{"compound": "hexagonal C(0001) on top of K3Sb(0001)", "method": "r²SCAN+rVV10 with HSE06 band edges", "remark": "this method failed a lab check: a barrier's change between two metals on one substrate", "Schottky barrier to the conduction band [eV]": 0.648, "Schottky barrier to the valence band [eV]": 0.221}
{"compound": "BeO(10−10) (wurtzite type)–Pb(111) interface", "method": "r²SCAN+rVV10 with HSE06 band edges", "Schottky barrier to the conduction band [eV]": 4.79}